SrPt3O6 (Cmmm) by r2SCANh => magnetic moment 0.00 μB per atom
GeSiAs (C2/m) by r2SCAN+rVV10 => magnetic moment 0.00 μB per atom
CuBS2 (I-42d) by r2SCANh => magnetic moment 0.00 μB per atom
CsY4SnS4 (R-3m) by r²SCAN => magnetic moment 0.00 μB per atom